Computed values

vacant O site with 2 hydrogen atoms introduced, located close to where amorphous Al2O3 meets the (001) face of bixbyite In2O3, 0.0 Å past interface 1 into the bixbyite In2O3
functional: HSE06
remark: one site in one model; one charge is only metastable; this method missed its lab check
+2/0 thermodynamic transition level with respect to the VBM of bixbyite In2O3: 3.09 eV